{"compound": "In4AlSb5", "space_group": "Cm", "method": "PBEsol", "remark": "without LO-TO splitting", "ω_max(Γ) [1/cm]": 294}
{"compound": "Mn2NiZn", "space_group": "P4/mmm, tetragonal", "method": "SevenNet-0 (machine-learned potential)", "remark": "without LO-TO splitting", "ω_max(Γ) [1/cm]": 280}